DFT results

| Formula | Space group | System | Method | Remark | Result |
|---|---|---|---|---|---|
| wurtzite GaN with Ca on 8.33% of the cation sites and Ti on 8.33% of the cation sites | - | (0001) film at 0% biaxial strain, one quasi-random Ga40Ca4Ti4N48 cell | r²SCAN+rVV10 | - | theoretical density 5.581 g/cm3; effective polar phonon frequency for E ⊥ c 529 1/cm; effective polar phonon frequency for E ∥ c 470 1/cm |
| amorphous phase of Ru<sub>48</sub>Ta<sub>12</sub>C<sub>40</sub> | - | melt-quench model | PBEsol | some light atoms bonded to each other; a learned potential made the glass | mass density ρ 10.9 g/cm3 |
| IrAl | Pm-3m | randomly placed interstitial N atoms, 11.8 per 100 lattice sites, begun on the site that a learned potential chose | PBEsol | the interstitials may not be on their most stable site; many interstitials left their starting site | calculated density 12.7 g/cm3; volume change relative to the perfect crystal with the same number of lattice sites (uncertainty at least 0.5 percentage points) 8.5 % |
| wurtzite Zn<sub>0.67</sub>Mg<sub>0.33</sub>O with 8.33% of the anions replaced by S | - | fully relaxed, single Zn<sub>32</sub>Mg<sub>16</sub>O<sub>44</sub>S<sub>4</sub> SQS | r²SCAN+rVV10 | - | theoretical density 4.687 g/cm3; effective polar phonon frequency for E ⊥ c 426 1/cm; effective polar phonon frequency for E ∥ c 393 1/cm |
| amorphous Ru45Si30O25 | - | melt-quenched | PBEsol | its elements have begun to separate, so it may depend on the cell's size; a learned potential made the glass | mass density ρ 7.10 g/cm3 |
| solid Fe(C4H6O2)(CO)4 (C4H6O2 has SMILES C=CC(=O)OC) | - | molecular crystal, space group P21/c, 4 formula units per primitive cell | rev-vdW-DF2 | - | crystal density 1.746 g/cm3; unique-axis cell parameter 5.926 Å |
| lutetium-doped HfO<sub>2</sub> in the polar Pca2_1 phase, Lu on 6.25% of cation sites with compensating V_O on 1.56% of O sites | - | (111) thin film under -2% biaxial strain, one quasirandom Hf<sub>30</sub>Lu<sub>2</sub>O<sub>63</sub> supercell | r²SCAN+rVV10 | - | theoretical density 10.674 g/cm3; effective polar-mode frequency 321 1/cm |
| Pca2_1 Hf<sub>0.5</sub>Zr<sub>0.5</sub>O<sub>2</sub>:(La,Y) with 6.25% La and 6.25% Y on the cation sublattice and 3.12% charge-compensating V_O on the O sublattice | - | fully relaxed, single Hf<sub>14</sub>Zr<sub>14</sub>La<sub>2</sub>Y<sub>2</sub>O<sub>62</sub> SQS | r²SCAN+rVV10 | - | theoretical density 7.836 g/cm3; effective polar-mode frequency 286 1/cm |
| titanium disilicide (TiSi<sub>2</sub>) | Fddd | randomly placed Ta atoms on Ti sites, Ti-site fraction 9%, overall site fraction 2.9/100 | PBEsol | - | calculated density 4.62 g/cm3; volume change relative to the perfect crystal with the same number of lattice sites (uncertainty at least 0.5 percentage points) 0.3 % |
| Rh | Fm-3m | randomly placed Mg atoms on Rh sites, 5.8 per 100 lattice sites | PBEsol | - | calculated density 12.0 g/cm3; volume change relative to the perfect crystal with the same number of lattice sites (uncertainty at least 0.5 percentage points) 0.9 % |
| t-Hf<sub>0.5</sub>Zr<sub>0.5</sub>O<sub>2</sub> (space group P42/nmc) co-doped with 3.12% Al and 3.12% Gd on cation sites plus 1.56% compensating V_O per O site | - | fully relaxed, single Hf<sub>15</sub>Zr<sub>15</sub>AlGdO<sub>63</sub> SQS | r²SCAN+rVV10 | - | theoretical density 8.139 g/cm3; effective polar-mode frequency 202 1/cm |
| cobalt disilicide (CoSi<sub>2</sub>) | Fm-3m | randomly placed Si vacancies, defect site fraction 12.1/100 overall, 18% on Si sites, spin-polarized with FM initial guess | PBEsol | the lattice partly rebuilt itself on relaxing; a cell changed shape, which a film might not allow; not fully relaxed | calculated density 5.22 g/cm3; volume change relative to the perfect crystal with the same number of lattice sites (uncertainty at least 0.5 percentage points) -11.1 % |
| trimolybdenum silicide (Mo<sub>3</sub>Si) | Pm-3n | randomly placed F atoms on Mo sites, Mo-site fraction 8%, overall site fraction 6.2/100 | PBEsol | many defects may have changed form on relaxing | calculated density 8.69 g/cm3; volume change relative to the perfect crystal with the same number of lattice sites (uncertainty at least 0.5 percentage points) -0.6 % |
| vacancy-compensated La-doped HfO<sub>2</sub> (monoclinic, P21/c) with 6.25% La on cation sites and 1.56% vacancies on O sites | - | ε<sub>xx</sub> = ε<sub>yy</sub> = 0% referred to the polar phase's (001) plane, this phase's own lowest-energy orientation, one SQS realization, Hf<sub>30</sub>La<sub>2</sub>O<sub>63</sub> | r²SCAN+rVV10 | - | theoretical density 9.971 g/cm3; effective polar-mode frequency 333 1/cm |
| Hf<sub>0.5</sub>Zr<sub>0.5</sub>O<sub>2</sub> in the tetragonal P42/nmc phase with 3.12% barium and 6.25% tantalum substitution on the cation sublattice | - | fully relaxed, single Zr<sub>15</sub>Hf<sub>14</sub>Ta<sub>2</sub>BaO<sub>64</sub> SQS | r²SCAN+rVV10 | the tetragonal cell is distorted, and is tetragonal only on average | theoretical density 8.185 g/cm3; effective polar-mode frequency 228 1/cm |
| monoclinic P21/c polymorph of HfO<sub>2</sub> doped with yttrium (6.25% of metal sites, each cation plane normal to the polar phase's b axis filled before the adjacent one is started) and compensated by oxygen vacancies (1.56% of oxygen sites) | - | fully relaxed Hf<sub>30</sub>Y<sub>2</sub>O<sub>63</sub> supercell | r²SCAN+rVV10 | - | theoretical density 9.805 g/cm3; effective polar-mode frequency 342 1/cm |